Simulation summary

At the LAK on r2SCAN geometries level, an O atom (bonded to 1 In and 2 Ga; to 2 In and 2 Ga without the defect; 2.92 Å from the defect) at an O vacancy holding two H (charge +2; as one H on metal and a hydroxyl; the missing O was bonded to 2 In and 2 Zn; nearest metals Zn at 1.9 Å, Zn at 2.0 Å, In at 2.3 Å, In at 2.7 Å and Ga at 3.5 Å) in amorphous InGaZnO4 of low density (5.24 g/cm³) (remark: such values missed their lab check; a learned potential made the glass) shows a C_Q(¹⁷O) of -2.23 MHz. According to HSE06 on r2SCAN geometries, an O atom (bonded to 1 In and 2 Zn at 2.02 to 2.20 Å) in amorphous oxide with a metal composition of In:Ga:Zn = 5:1:3 (non-defective cell, melt-quench realization 3) (remark: such values missed their lab check; a learned potential made the glass) has a C_Q(¹⁷O) of -2.27 MHz. According to HSE06 on r2SCAN geometries, an O atom (bonded to 2 In and 2 Zn; 3.07 Å from the defect) at an O vacancy holding one H (charge -1; as H on metal; the missing O was bonded to 2 In, 1 Ga and 1 Zn; nearest metals Zn at 1.9 Å, Ga at 2.0 Å, In at 2.1 Å, In at 2.4 Å and Ga at 3.4 Å) in amorphous oxide with a metal composition of In:Ga:Zn = 3:1:2 (remark: such values missed their lab check; a learned potential made the glass; it may ionize in a larger cell; metals trap two of the electrons, and in HSE06 such forms are almost never as stable as charge +1) has a C_Q(¹⁷O) of -3.02 MHz. According to HSE06 on r2SCAN geometries, an O atom (bonded to 1 Ga and 3 Zn; 2.93 Å from the defect) at an O vacancy holding one H (charge +1; as H on metal; the missing O was bonded to 1 In and 3 Zn; nearest metals Zn at 1.9 Å, Zn at 1.9 Å, Zn at 1.9 Å, In at 2.4 Å and Zn at 3.4 Å) in amorphous oxide with a metal composition of In:Ga:Zn = 1:1:4 (remark: such values missed their lab check; a learned potential made the glass) has a C_Q(¹⁷O) of -2.60 MHz. At the r²SCAN level, an O atom (bonded to 2 In and 1 Ga; 3.23 Å from the defect) at interstitial H (charge -1; as a hydroxyl; nearest metals Ga at 2.4 Å, Zn at 2.6 Å, In at 2.8 Å, In at 2.9 Å and Ga at 3.2 Å) in amorphous oxide with a metal composition of In:Ga:Zn = 1:4:1 (remark: such values missed their lab check; a learned potential made the glass; metals trap two of the electrons, and in HSE06 such forms are almost never as stable as charge +1) shows a C_Q(¹⁷O) of 5.09 MHz and an EFG asymmetry parameter η of 0.45. According to LAK on r2SCAN geometries, an O atom (bonded to 1 In, 2 Ga and 1 Zn at 1.84 to 2.11 Å) in amorphous oxide with a metal composition of In:Ga:Zn = 1:3:6 (non-defective cell, melt-quench realization 3) (remark: such values missed their lab check; a learned potential made the glass) has a C_Q(¹⁷O) of 2.93 MHz. According to HSE06 on r2SCAN geometries, an O atom (neighbours Ga at 1.88 Å (which has 4 O), Ga at 1.89 Å (4 O), In at 2.27 Å (5 O); 2.92 Å from the defect) at an O vacancy holding one H (charge +1; as H on metal; the missing O was bonded to 2 In and 1 Ga; nearest metals Ga at 1.9 Å, In at 2.2 Å, In at 2.4 Å, Ga at 3.0 Å and Ga at 3.4 Å) in amorphous In-Ga mixed oxide with a molar In-to-Ga ratio of 1:2 (remark: such values missed their lab check; a learned potential made the glass) has a C_Q(¹⁷O) of 6.92 MHz and an EFG asymmetry parameter η of 0.26. At the r²SCAN level, an O atom (bonded to 1 In, 1 Ga and 2 Zn; 2.93 Å from the defect) at an O vacancy holding one H (charge +1; as H on metal; the missing O was bonded to 1 Ga and 2 Zn; nearest metals Ga at 1.8 Å, Zn at 2.0 Å, Zn at 2.5 Å, Zn at 3.5 Å and Zn at 3.7 Å) in amorphous oxide with a metal composition of In:Ga:Zn = 1:1:2 (remark: such values missed their lab check; a learned potential made the glass) shows a C_Q(¹⁷O) of 2.35 MHz and an EFG asymmetry parameter η of 0.65. According to LAK on r2SCAN geometries, an O atom (bonded to 3 Ga; 2.93 Å from the defect) at an O vacancy (charge +2; the missing O was bonded to 3 Ga; nearest metals Ga at 2.0 Å, Ga at 2.1 Å, Ga at 2.7 Å, Ga at 3.0 Å and Ga at 3.0 Å) in Ga2O3 (amorphous) (remark: such values missed their lab check; a learned potential made the glass) has a C_Q(¹⁷O) of 5.19 MHz. At the LAK on r2SCAN geometries level, an O atom (bonded to 3 In; 2.70 Å from the defect) (the higher in coupling of 2 such) at an O vacancy (charge 0; the missing O was bonded to 3 In; nearest metals In at 1.8 Å, In at 2.3 Å, In at 2.3 Å, In at 3.1 Å and In at 3.6 Å) in amorphous oxide with a metal composition of In:Ga:Zn = 10:1:1 (remark: such values missed their lab check; a learned potential made the glass; it may ionize in a larger cell) shows a C_Q(¹⁷O) of 5.53 MHz. At the HSE06 on r2SCAN geometries level, an O atom (bonded to 4 In; 3.09 Å from the defect) at interstitial H (charge -1; as a hydroxyl; nearest metals In at 2.6 Å, In at 2.7 Å, In at 2.8 Å, In at 2.9 Å and In at 2.9 Å) in In2O3 (amorphous) (remark: such values missed their lab check; a learned potential made the glass; it may ionize in a larger cell; metals trap two of the electrons, and in HSE06 such forms are almost never as stable as charge +1; includes a lasting rearrangement of the glass) shows a C_Q(¹⁷O) of 3.67 MHz. At the r²SCAN level, an O atom (bonded to 2 In and 2 Zn; 2.75 Å from the defect) at an O vacancy (charge +2; the missing O was bonded to 2 In and 1 Zn; nearest metals Zn at 2.1 Å, In at 2.2 Å, In at 2.3 Å, In at 3.3 Å and Zn at 3.5 Å) in amorphous oxide with a metal composition of In:Ga:Zn = 2:1:3 (remark: such values missed their lab check; a learned potential made the glass) shows a C_Q(¹⁷O) of -1.52 MHz and an EFG asymmetry parameter η of 0.21. At the HSE06 on r2SCAN geometries level, an O atom (bonded to 3 Ga at 1.89 to 1.94 Å) in amorphous In-Ga oxide (In:Ga = 1:5) (defect-free, quenched sample 1) (remark: such values missed their lab check; a learned potential made the glass) shows a C_Q(¹⁷O) of 4.56 MHz. At the HSE06 on r2SCAN geometries level, an O atom (bonded to 1 In and 3 Zn; 2.62 Å from the defect) at an O vacancy holding one H (charge -1; as H on metal; the missing O was bonded to 3 In and 1 Zn; nearest metals Zn at 1.8 Å, In at 1.8 Å, In at 2.2 Å, Zn at 2.9 Å and In at 3.2 Å) in amorphous In-Zn mixed oxide with a molar In-to-Zn ratio of 2:1 (remark: such values missed their lab check; a learned potential made the glass; it may ionize in a larger cell; metals trap two of the electrons, and in HSE06 such forms are almost never as stable as charge +1; the sign means little, as η is near 1) shows a C_Q(¹⁷O) of -2.10 MHz. According to r2SCAN with semicore states, an O atom (bonded to 2 Ga and 1 Zn at 1.87 to 1.96 Å) in amorphous Ga-Zn mixed oxide with a molar Ga-to-Zn ratio of 1:1 (non-defective cell, melt-quench realization 2) (remark: such values missed their lab check; a learned potential made the glass) has a C_Q(¹⁷O) of 4.82 MHz. According to HSE06 on r2SCAN geometries, an O atom (bonded to 2 In and 1 Ga at 1.85 to 2.09 Å) in amorphous In-Ga mixed oxide with a molar In-to-Ga ratio of 1:1 (non-defective cell, melt-quench realization 2) (remark: such values missed their lab check; a learned potential made the glass; the sign means little, as η is near 1) has a C_Q(¹⁷O) of -4.72 MHz.